1. Li$_{3}$Rh$_{4}$SiB$_{2}$ (space group P4/mbm): PBE magnetic moment per atom 0.0 μ_B/atom
2. CdAu2SiTe4 (space group I222): r²SCAN+rVV10 magnetic moment per atom 0.0 μ_B/atom
3. YIr$_{2}$P$_{2}$ (space group C2): r2SCAN magnetic moment per atom 0.0 μ_B/atom
4. MnTiN$_{2}$ (space group P3m1): r2SCAN E(lowest collinear) − E(noncollinear) 36.6 meV per magnetic atom, energy lowering due to spin noncollinearity with the structure frozen 53.7 meV per magnetic atom, E(lowest coplanar or collinear) − E(noncoplanar) 0.0 meV per magnetic atom, E(trial's own order) − E(lowest order found, collinear or not) 36.6 meV per magnetic atom, relative spin angle θ for the closest neighbors that are not collinear 120 °, net moment per magnetic atom from an unconstrained noncollinear calculation 0.00 μB